Compound & System & Functional & Remark & Result \\
\hline
amorphous In-Ga mixed oxide with a molar In-to-Ga ratio of 1:5 & Ga atom (bonded to 4 O at 1.80 to 1.88 Å) (the higher in coupling of 2 such), quenched, defect-free, sample ID 1 & LAK on r²SCAN geometries & such values missed their lab check; a learned potential made the glass & ⁷¹Ga quadrupole coupling C_Q (eQV_zz/h) -16.0 MHz \\
a-InGaZnO$_4$ model prepared by cooling at 270 K/ps & Ga atom (with a share of the trapped electrons; neighbours O at 1.86, 1.87 and 1.95 Å; nearest metal Zn at 2.64 Å; 1.52 Å from the defect) at an O vacancy (charge 0; the missing O was bonded to 1 In, 2 Ga and 1 Zn; nearest metals Ga at 1.5 Å, Zn at 1.7 Å, Ga at 2.4 Å, In at 2.5 Å and In at 3.5 Å) & HSE06 on r²SCAN geometries & such values missed their lab check; a learned potential made the glass & ⁷¹Ga quadrupole coupling C_Q (eQV_zz/h) 17.7 MHz; asymmetry parameter of the nuclear quadrupole interaction 0.20 \\
amorphous In-Ga-Zn oxide (In:Ga:Zn = 1:3:6) & Ga atom (bonded to 4 O; 3.98 Å from the defect) at an O vacancy (charge 0; the missing O was bonded to 1 Ga and 3 Zn; nearest metals Zn at 2.1 Å, Zn at 2.1 Å, Zn at 2.5 Å, Ga at 2.6 Å and Ga at 3.1 Å) & HSE06 on r²SCAN geometries & such values missed their lab check; a learned potential made the glass & ⁷¹Ga quadrupole coupling C_Q (eQV_zz/h) -15.4 MHz \\
amorphous oxide with a metal composition of In:Ga:Zn = 3:1:2 & Ga atom (bonded to 4 O; 3.75 Å from the defect) at interstitial H (charge -1; as H on metal; nearest metals In at 1.7 Å, In at 3.1 Å, In at 3.3 Å, Ga at 3.6 Å and Zn at 3.7 Å) & DFT (r2SCAN) & such values missed their lab check; a learned potential made the glass; usually not the lowest form at this charge & ⁷¹Ga quadrupole coupling C_Q (eQV_zz/h) 10.1 MHz; asymmetry parameter of the nuclear quadrupole interaction 0.57 \\
Ga$_2$O$_3$ in the amorphous state & Ga atom (bonded to 4 O; 3.07 Å from the defect) at an O vacancy (charge +2; the missing O was bonded to 3 Ga; nearest metals Ga at 2.1 Å, Ga at 2.1 Å, Ga at 2.3 Å, Ga at 2.7 Å and Ga at 3.1 Å) & DFT (r2SCAN) & such values missed their lab check; a learned potential made the glass & ⁷¹Ga quadrupole coupling C_Q (eQV_zz/h) -19.5 MHz; asymmetry parameter of the nuclear quadrupole interaction 0.67 \\
amorphous In-Ga-Zn oxide (In:Ga:Zn = 4:2:3) & Ga atom (bonded to 4 O; 2.86 Å from the defect) at interstitial H (charge -1; as H on metal; nearest metals In at 1.9 Å, In at 1.9 Å, Ga at 2.8 Å, Ga at 2.9 Å and In at 3.2 Å) & DFT (r2SCAN) & such values missed their lab check; a learned potential made the glass; usually not the lowest form at this charge & ⁷¹Ga quadrupole coupling C_Q (eQV_zz/h) -16.3 MHz; asymmetry parameter of the nuclear quadrupole interaction 0.62 \\
amorphous Ga-Zn mixed oxide with a molar Ga-to-Zn ratio of 1:1 & Ga atom (bonded to 4 O at 1.81 to 1.95 Å), quenched, defect-free, sample ID 2 & r²SCAN with semicore states & such values missed their lab check; a learned potential made the glass; the sign means little, as η is near 1 & ⁷¹Ga quadrupole coupling C_Q (eQV_zz/h) -17.5 MHz \\
amorphous oxide with a metal composition of In:Ga:Zn = 1:1:2 & Ga atom (bonded to 4 O; to 5 O without the defect; 3.97 Å from the defect) at interstitial H (charge -1; as H on metal; nearest metals Ga at 1.7 Å, In at 1.9 Å, Zn at 2.7 Å, In at 3.1 Å and Zn at 3.2 Å) & HSE06 on r²SCAN geometries & such values missed their lab check; a learned potential made the glass; usually not the lowest form at this charge & ⁷¹Ga quadrupole coupling C_Q (eQV_zz/h) -14.7 MHz \\